DFT results

| Compound | Symmetry | System | Theory | Remark | Result |
|---|---|---|---|---|---|
| GaAl3Sb4 | Pm | neutral Ga vacancy, 32-atom cell, from the pure elements | GGA-PBEsol | - | defect formation energy 2.34 eV |
| La2AlSi | - | (110) film, about 10 Å thick (on the ordered crystal's own axes) | SG4 | - | density of states within about 0.2 eV of the Fermi level 0.735 states/eV per atom |
| HfTiAuCu | P4mm | - | AM05 | - | density of states within about 0.4 eV of the Fermi level 0.565 states/eV per atom |
| Ni2GaO4 | I41/amd | Pt_Ni, 1 in 8 | MS-PBEl | doubtful: it includes the strain energy of another functional's geometry | substitution energy 1.20 eV |
| HgMg2TeSSe | Pm | - | MACE-MPA-0 (machine-learned potential) | - | volume 29.5 Å³ per atom |
| FrYO2 | P63/mmc | N substituting for O, 1 in 16 | r²SCAN | - | lattice constant a 3.587 Å; lattice constant c 13.90 Å; mean distance from the doped site to its 3 nearest neighbours 2.424 Å; change in volume per atom 0.617 % |
| TaNb2Si4Ge2 | P1 | - | r2SCAN+SOC | - | volume 15.0 Å³ per atom |
| (001) Ta6Mo surface | I4/mmm | 11.5 Å film | r2SCAN+SOC | - | work function 3.85 eV |
| CsTcCl6 | R-3m | Tc_i^0, 32-atom cell, from the pure elements | r2SCAN+SOC | - | defect formation energy 1.53 eV |
| Ba2AuAs | Fm-3m | - | r2SCAN+D4 | - | volume 31.4 Å³ per atom |
| Pb2Sn4S3Se3 | P2/m | - | PET-OMat-S (machine-learned potential) | - | bulk modulus 49 GPa |
| (11-20) Mg4Pd3Au surface | R-3m | 6.7 Å film | HSE | doubtful: it includes the strain energy of another functional's geometry | surface energy 1.06 J/m² |
| Cu2TlAlS4 | I-4 | - | MACE-MPA-0+D3(BJ) (machine-learned potential) | - | elastic constant C44 33.77 GPa; highest zone-centre vibration of the computed cell 401.5 cm⁻¹; Poisson's ratio (Hill average) 0.362; longitudinal speed of sound in a polycrystal 4.591 km/s; transverse speed of sound in a polycrystal 2.135 km/s; elastic Debye temperature 264.2 K |
| PdAu5In2 | Pbam | - | HSE | - | density of states within about 0.4 eV of the Fermi level 0.289 states/eV per atom |
| Ba8IrO2 | P-1 | V_Ba^0 (11-fold site), 33-atom cell, from the pure elements | HSE | doubtful: it includes the strain energy of another functional's geometry | defect formation energy 1.53 eV |
| SnPtSe4 | P-3m1 | - | LDA | - | density of states within about 0.4 eV of the Fermi level 0.184 states/eV per atom |